1. monoclinic ordered W0.5Mo0.5S1.5Se0.5 in #8, neutral Mo monovacancy, 36-atom cell: r2SCAN+rVV10 total spin magnetic moment of the cell 0.019 μB, maximum spin magnetic moment on a single atom 0.005 μB